First-principles data

α-cristobalite SiO₂(101) with a single-silanol density of 4.9 nm⁻², band of the O-H stretch of hydrogen-bonded OH bonded to Si (the lower in wavenumber of 2 such; one mode per cell) at the reacting site after the step O-H* + SiMe3(OEt) → O-SiMe2(OEt)* + CH4, A_cell = 1.6 nm² by r2SCAN+rVV10 (remark: such values missed their lab check in r2SCAN+rVV10; the product may have lower forms; rough for a hydrogen-bonded group) → anharmonic wavenumber (Morse estimate) 3189 cm-1